Compound  Symmetry  System  Functional  Result
cubic CuRh$_2$Se$_4$  Fd$\bar{3}$m  -0.8% equibiaxial strain in (001)  r²SCAN  crystallographic density D$_x$ 7.153 g/cm³; average nearest-neighbor distance 2.412 Å; shortest Rh–neighbor distance in the first coordination shell 2.481 Å; first-shell Rh bond distance (max.) 2.487 Å; strain perpendicular to the (001) plane 0.851 %
monoclinic Ga$_4$N$_3$F$_3$  C2  -  GGA-PBEsol  crystallographic density D$_x$ 5.827 g/cm³; average nearest-neighbor distance 1.948 Å; cell parameter a 9.693 Å; b 4.813 Å; unit-cell parameter c 5.356 Å; β (conventional cell) 120.5 degrees